Calculated properties

compound, space group, case, theory, remark, "avg. phonon-defect scattering rate (ΔIFC only, f = 0.5 THz) [ns⁻¹]", "avg. phonon-defect scattering rate (ΔIFC only, f = 1.5 THz) [ns⁻¹]"
rhombohedral ZnInGaO₄, "R3m, rhombohedral", "Fe substitutional on Zn (Fe_Zn), ordered cell, 1 × 10²⁰ defects per cm³, each with charge +2 and 4 unpaired electrons, no phonon scattering by free carriers", HSE06 (partly with r2SCAN force constants) + T-matrix and Boltzmann transport, "the same calculation in r2SCAN missed its lab check on dopants that give free carriers; the defect's scattering is probably a little low; leaves out scattering by the defect's spin or reorientation; the real, disordered material conducts heat much less well", 0.026, 3.1